Simulation summary

## complex of one oxygen vacancy and 2 additional hydrogen atoms near the boundary between an amorphous Al₂O₃ film and bixbyite-phase In₂O₃(001), 4.7 Å past interface 1 into the bixbyite In₂O₃
HSE06 results
remark: one site in one model; the passivant doesn't stay bonded at the defect; not checked against measurements
binding energy (positive if bound) relative to 2 separate atoms of interstitial H 7.3 Å into the bixbyite In2O3 (Fermi level at the VBM of bixbyite In2O3): -0.95 eV
binding energy (positive if bound) relative to 2 separate atoms of interstitial H 7.3 Å into the bixbyite In2O3 (Fermi level at mid-gap of bixbyite In2O3): -0.95 eV